adsorbed CHCCHCCF2 on θ-CuAl2(101) with mixed Al/Cu termination by rev-vdW-DF2 (remark: this method missed its lab check on binding energies) -> Gibbs free energy change on adsorption (harmonic) at 200 °C and 10 Pa -1.53 eV, Gibbs free energy change on adsorption (harmonic) at 300 °C and 10 Pa -1.20 eV, Gibbs free energy change on adsorption (harmonic) at 400 °C and 10 Pa -0.88 eV
perovskite-phase SrZrO3 with La occupying 1 of the Sr sites and N occupying 1 of the O sites in 8 formula units, lowest in energy of the configurations tested, no applied stress, space group Pm, referred to pseudocubic axes a ≤ b ≤ c by GGA-PBEsol (remark: the same calculation in PBEsol on the r2SCAN+rVV10 structure missed its lab check) -> optical dielectric constant along the a axis 4.87, high-frequency dielectric constant along b 4.85, optical dielectric constant along the c axis 4.97
2H-MoTe2 (P63/mmc), Ge on Mo's site, in the growth that favours it most, with chemical potentials relative to the elements of -0.13 eV for Ge and -0.92 eV for Mo by r2SCAN+rVV10 with HSE06 band edges (remark: not checked against measurements) -> ΔEf(q = +2) with the Fermi energy at the VBM 1.83 eV, ΔEf(q = +1) with the Fermi energy at the VBM 1.99 eV, ΔEf(q = -1) with the Fermi energy at the VBM 2.97 eV, ΔEf(q = -2) with the Fermi energy at the VBM 4.04 eV
amorphous TiSi2O6 network, one H2O molecule by rev-vdW-DF2 on r2SCAN+rVV10 geometries (remark: not checked against measurements; a learned potential made the glass; in some cells one of the path's saddles is unconfirmed, so the barrier may be too low, or a lower path may be missing) -> energy barrier for permeation from the gas phase to the highest saddle point on the most favourable path through the glass, median across 5 simulation cells 0.25 eV, migration barrier from the lowest-energy site to the highest saddle point on the most favorable path through the glass, median across 5 simulation cells 1.19 eV
the product complex of the gas-phase ligand exchange Ti(CH3)2F2 + Al(CH3)3 → Ti(CH3)3F + Al(CH3)2F, singlet by ωB97M-V//ωB97X-D3(BJ) (remark: not checked against measurements) -> enthalpy change from the free reactants at 298 K -100.1 kJ/mol
clean Si(100)-p(2×2) surface with asymmetric dimers, C atom (bonded to 2 C and O) of intact adsorbed phenol, adsorbed at an areal density of 0.85/nm² by r2SCAN on r2SCAN+rVV10 geometries (remark: less sure, as electrons probably drifted into a level that the hole pulls down) -> Q_Bader of C (final state, incl. core-hole charge) -0.63 e, Bader electrons gained by the adsorbate upon core-hole creation (overestimates the charge transfer) 0.36
clean (-111) face of HfO2 in the monoclinic phase, C atom (in C4H10N; bonded to 2 H, N and C; one of 2 alike) of the adsorbed product of the step SiH2(NEt2)2 → SiH2(NEt2)* + NEt2*, adsorbed at an areal density of 0.76/nm² by r2SCAN ΔSCF on r2SCAN+rVV10 geometries (remark: its lab check passed, but had no case like this; the product may have lower forms) -> C 1s core-level binding energy (CLBE, from the surface's pre-adsorption vacuum level, aligned to one measured peak) 289.83 eV
hydroxylated anatase TiO2(001), with 4.7 terminal OH per nm², C atom (in C2H8N, which has no bond to the surface; bonded to 3 H and N; one of 2 alike) of reacted HNMe2 (turned into C2H8N (with H from the slab, with no bond to the surface)), coverage 0.78 per nm² by HSE06 ΔSCF on r2SCAN+rVV10 geometries (remark: the real surface's full reconstruction is left out; other products may be lower) -> C 1s core-level binding energy (CLBE, from the surface's pre-adsorption vacuum level, aligned to one measured peak) 292.54 eV
a-InGaZnO (In:Ga:Zn = 1:4:1), O atom (bonded to 4 Ga; 3.45 Å from the defect) at interstitial H (charge -1; as a hydroxyl; nearest metals Ga at 2.4 Å, Ga at 2.6 Å, Zn at 2.7 Å, Ga at 2.8 Å and In at 3.0 Å) by r²SCAN (remark: such values missed their lab check; a learned potential made the glass; it may ionize in a larger cell; metals trap two of the electrons, and in HSE06 such forms are almost never as stable as charge +1) -> ¹⁷O quadrupole coupling constant (C_Q) 1.64 MHz, η (EFG) 0.70
attack by two HF(aq) on the SiN_x model cluster Si(NH2)(OH)2-NHSiH3 with rupture of the Si–N bond, 3 more waters included explicitly, 1 mol dm⁻³ etchant with its components already associated, proceeds associatively by LC-ωPBE-D3(BJ)/SMD//B3LYP-D4 (remark: this method missed its lab check; probably overstates the barrier, as another protonated group would leave first; ωB97M-V's Si-N barriers are far below those from measured etch rates) -> Gibbs energy of activation at 25 °C taken as the largest increase from the reactants or any preceding minimum 33.5 kJ/mol, log₁₀(k_TST/s⁻¹) per bond (25 °C, [preassociated etchant] = 1 M) 6.9
monoclinic zirconia, complex of a Nb atom occupying a Zr lattice site and a Ca atom occupying a Zr lattice site (NbZr–CaZr), lowest-energy configuration for each charge state by r²SCAN (remark: not checked against measurements) -> lowest principal elastic dipole moment at charge -1 and EF = Ev (positive sign: defect expands the lattice) 1.9 eV, middle of the three eigenvalues of the elastic dipole P, charge state q = -1, Fermi level pinned at the VBM, P > 0 for expansion 2.3 eV, elastic dipole tensor, max. principal value (q = -1, EF at VBM, > 0 for expansion) 8.4 eV
Br loss from MoO2Br2* to give MoO2Br* and Br* on the Si-terminated (110) facet of Mo3Si already carrying 17.7 Mo adatoms per nm², slab cell with a surface area of 1.35 nm² by RPBE//rev-vdW-DF2 (remark: it may split as it lands) -> energy barrier for the surface reaction from the adsorbed initial state 0.01 eV
substitutional Co on Si sites at the (131) twin boundary of C54-TiSi2, A = 0.73 nm² per solute, unit cell set with c > b > a by GGA-PBEsol (remark: not checked against measurements) -> change in Griffith work of interfacial separation per solute atom (Rice-Wang, negative if embrittling), solute at the energetically preferred site on either fracture surface 0.64 eV
RuTi (Pm-3m), Na diffusion via vacancies, substituting for Ti, as a complex with a vacant Ti site by r²SCAN (remark: not checked against measurements; an upper bound; activation energies built on it missed their lab check) -> Em (3D) 2.53 eV, peak energy of the highest impurity–vacancy exchange step, measured from the most strongly bound impurity–vacancy pair 1.33 eV
subsurface F interstitial at the Al-terminated NiAl(100) surface, 3 F* per cell, areal density 4.5 nm⁻², weakest-binding one moved to its minimum-energy site in the first 2.15 Å under the surface, other F* staying adsorbed by rev-vdW-DF2 (remark: this method missed its lab check on pure metals; metastable, as a structure with another adatom moved lies lower; reference state: metastable, as a structure with another adatom moved lies lower) -> ΔE vs. F(ads) 3.62 eV
Ta2AlC (P63/mmc), Sn migration by the vacancy mechanism, on Al's site, paired with a vacancy of Al by PBEsol on r2SCAN geometries (remark: not checked against measurements) -> impurity–vacancy binding energy (positive if attractive) 0.28 eV
C (Fd-3m), interstitial B, net spin 1 μB at charge 0 and 0 μB at charge -1 by HSE (remark: the same atoms are lower as another defect; may be a broken-symmetry spin state; it has rearranged away from the named sites) -> mass-weighted atomic displacement between the relaxed 0 and -1 charge states 1.13 amu^½ Å, largest shift in atomic position between the relaxed 0 and -1 charge states 0.17 angstrom
amorphous Si4O5N2 network, reaction Si-O + H2 → Si-H + H-O of one molecule with one Si-O bond, single typical site: bond length 1.65 Å, Si under attack with 2 O and 2 N neighbors, departing O with 2 Si neighbors and a bond angle of 139° by r2SCAN+rVV10 (remark: a learned potential made the glass; the highest of 2 saddles) -> calculated Eg (Γ point, TS) 4.73 eV
nickel disilicide (Fm-3m), added Ge atom, on a Si site, having kicked out the Si atom by r²SCAN (remark: the real crystal may never be dilute in its defects) -> relaxation volume V_rel calculated with a supercell of 192 lattice sites 30.5 Å³, shortest defect–Ni distance 2.37 angstrom, net atomic charge of the Ge defect atom from Bader analysis 0.00 e
one Ir interstitial in phosphorus-doped silica glass with one P per eight Si, q = 0, cell-to-cell mean by PBEsol on r2SCAN geometries (remark: not checked against measurements; the glass is a bond-switching model; a lower path may be missing) -> Em for migration 10 Å away from the lowest-energy site 2.65 eV
bare Ge(100), with buckled dimers (p(2×2)), C atom (bonded to 3 H and C; one of 4 alike) of intact adsorbed SiH3(NiPr2), coverage 0.78 per nm² by HSE06 ΔSCF on r2SCAN+rVV10 geometries (remark: its lab check passed, but had no case like this) -> C 1s core-level binding energy (CLBE, from the surface's pre-adsorption vacuum level, aligned to one measured peak) 290.07 eV
magnesium aluminate (Fd-3m), spinel, [100] tension, all other stress components relaxed by r²SCAN -> true axial stress σt under 15% tensile strain 23.4 GPa
c-indium oxide, vanadium atom occupying an In lattice site, charge +1, spin 1/2, on the In site with 6 O at a mean 2.19 Å, about C2 symmetry, nucleus: In with 6 O at 2.15 to 2.35 Å, 3.37 Å from the atom with the most spin, mean of 2 alike by HSE (remark: the isotropic part lacks core polarization) -> isotropic part of the ¹¹⁵In hyperfine interaction 40.1 MHz, anisotropic ¹¹⁵In hyperfine interaction constant b (A∥ = a + 2b) 0.81 MHz
β-Si3N4(0001) with 6.0 NH2 and 6.0 NH per nm², band of the symmetric N-H stretch of NH2 bonded to Hf (the lower in wavenumber of 2 such; one mode per cell) at the reacting site before the step N-HfCl(NH2)2* + NH3 → N-Hf(NH2)3* + HCl (earlier: HfCl4 binds at N-H and loses Cl as HCl, then NH3 replaces the grafted group's Cl with NH2, releasing HCl (twice)), 1.5 nm² cell by rev-vdW-DF2 (remark: such values missed their lab check in r2SCAN+rVV10) -> wave number (harmonic) 3323 cm-1
amorphous indium-zinc oxide (2:1 In:Zn), In atom (bonded to 6 O at 2.12 to 2.41 Å), pristine structure from quench run 8 by HSE06 on r2SCAN geometries (remark: such values missed their lab check, which had only other elements; a learned potential made the glass; the sign means little, as η is near 1) -> quadrupole coupling constant C_Q of ¹¹⁵In 146 MHz
gas-phase dissociative ionization e⁻ + Se(NH2)(NHtBu) → Se(NH2)⁺ + NHtBu + 2 e⁻ by B2GP-PLYP-D3(BJ)//ωB97X-D3(BJ) (remark: not checked against measurements) -> thermodynamic threshold energy at 0 K 10.71 eV
Pt2Al3 (P-3m1), free-standing 0.52 nm thick (0001) film, slab of 5 atomic planes cleaved to leave Al 0.97 Å above the underlying Pt plane on each face, conduction along [1-100] at 300 K by PBEsol + non-self-consistent spin-orbit coupling on rescaled r2SCAN geometries (remark: not checked against measurements) -> ballistic Landauer conductance per width 4.28 G₀/nm, specific ballistic conductance Gb/A 0.639 ×10¹⁵ S/m², specific ballistic conductance (G/A) divided by its bulk value 1.35, fraction of bulk conductivity at the same constant scattering time 1.11
the reaction Rh(EtCp)(cod)* → Rh(cod)* + (EtCp)* on Rh(211), cod: 1,5-cyclooctadiene by rev-vdW-DF2 (remark: this method missed its lab check; an adsorbate's ring lies on the surface, and has nearly left its metal; the barrier may be far too high, as the path may not begin at the reactant's lowest pose) -> energy barrier for the surface reaction from the adsorbed initial state 0.45 eV
ordered Mg0.75Cd0.25Te (P-43m), Pd atom occupying a Mg lattice site (PdMg), alloy with ordered site occupancies by DD-RSH-CAM -> maximum stable charge state, q_max 1 e, lowest charge state that is stable -2 e
amorphous Ga-Zn oxide (Ga:Zn = 2:1), O atom (bonded to 2 Ga and 1 Zn; 3.64 Å from the defect) at an O vacancy holding one H (charge +1; as H on metal; the missing O was bonded to 2 Ga and 1 Zn; nearest metals Ga at 1.7 Å, Zn at 2.0 Å, Ga at 2.5 Å, Zn at 2.9 Å and Ga at 3.1 Å) by HSE06 on r2SCAN geometries (remark: such values missed their lab check; a learned potential made the glass; includes a lasting rearrangement of the glass) -> ¹⁷O quadrupole coupling constant (C_Q) 6.22 MHz
Si4O5N2/Si(001), O atom (bonded to 2 Si at 1.62 to 1.65 Å with an angle of 168°; 4.4 Å from the defect's centre; 0.5 Å into the amorphous Si4O5N2 from the interface) at an O vacancy with added H (charge 0; spin moment 1 μB; 0.3 Å into the amorphous Si4O5N2 from the interface) in a stack by PBEsol ΔSCF on HSE06 geometries (remark: atoms' shifts narrowly missed their lab check; one small model of the interface) -> initial-state term of the O 1s XPS chemical shift, measured from the mean peak position within the amorphous Si4O5N2 layer of the model without the defect 0.06 eV, O 1s final-state shift, referenced to the mean peak position in the interior of the pristine amorphous Si4O5N2 -0.86 eV
corundum (alumina), complex of a Ca atom occupying an Al lattice site and a Ca atom occupying an Al lattice site (CaAl–CaAl), charge -1, spin 1/2, about C1 symmetry, nucleus: O with 3 Al at 1.85 to 1.96 Å and 1 Ca at 2.40 Å, 2.2 Å from the atom with the most spin by HSE -> principal component of A(¹⁷O) with the smallest absolute value 9.48 MHz, principal component of A(¹⁷O) with the second-largest magnitude 9.94 MHz, ¹⁷O HFC principal value Aii (greatest in magnitude) -201 MHz, core contribution to the ¹⁷O Fermi contact term 58.9 MHz